First-principles data

We ran DFT-r2SCAN on the (10-14) surface of TlBiS2 (P63/mmc) and found that its surface energy σ is 0.27 J m⁻².
We ran DFT-r2SCAN on CdAg2SiS4 (I-4) and found that its net magnetization is 0.00 μB/atom.